Computed values

Crystal & Symmetry & Case & Functional & Remark & Result & experiment \\
\hline
hexagonal ordered In$_{0.5}$Ga$_{0.5}$Se$_{0.5}$Te$_{0.5}$ & P$\bar{6}$m2 & tin substituting for gallium, under -0.5% of biaxial strain in the (0001) plane (on the ordered crystal's own axes), 1 in 8 & PBE+D3(BJ) & - & lattice parameter a 4.024 Å; cell length c 16.84 Å; mean dopant–neighbour distance over the 4 closest atoms 2.730 Å; volumetric strain based on volume per atom 0.601 % & - \\
chalcopyrite CuInS2 & I-42d & (110) surface, 7.9 Å film & GGA-PBE & - & electron affinity 4.4 eV & CuInS2 (chalcopyrite, I-42d): electron affinity = 4.04 eV \\
Na3Bi & Fm-3m & (110) surface, 5.4 Å film & GGA-PBEsol & - & electron affinity 2.9 eV & - \\
orthorhombic ordered HfSi$_{0.5}$Ge$_{0.5}$O$_4$ & Immm & - & GGA-PBE & - & hole conductivity effective mass (directional harmonic mean) 1.694 m_e; polycrystalline shear modulus in the Voigt-Reuss-Hill approximation 113.0 GPa; polycrystalline Young's modulus (Hill) 290.0 GPa; highest zone-center phonon frequency of the computed cell 802.8 cm-1; Poisson's ratio (Hill) 0.283; polycrystalline longitudinal elastic wave velocity v$_l$ 7.054 km/s & - \\
D03-ordered triiron aluminide & - & - & GGA-PBEsol & - & lattice parameter a 5.660 Å & a = 5.793 Å (D03, XRD) \\
ordered Mo$_{0.5}$W$_{0.5}$S$_2$ & - & neutral sulfur-on-tungsten antisite in a sheet, 36-atom cell & r²SCAN & - & electron affinity 5.1 eV & - \\
wakefieldite (yttrium orthovanadate) & - & titanium substituting for vanadium, 1 in 6 & r²SCAN & doubtful: it includes the strain energy of another functional's geometry & substitutional energy 1.5 eV & - \\
trigonal Ca1 Mg4 O24 Pb1 S6 & P$\bar{3}$ & - & DFT-LDA & - & hole conductivity effective mass (directional harmonic mean) 4.517 m_e & - \\